With r2SCAN, we obtain for monoclinic GaLaCaS₄ (P2₁/m, No. 11) a hole conductivity effective mass (directional harmonic mean) of 0.628 m_0.
With r2SCAN, we obtain for a tetragonal Y₃PSb₂(100) slab (I4/mmm, No. 139) (6.3 Å thin film) a WF of 3.9 eV.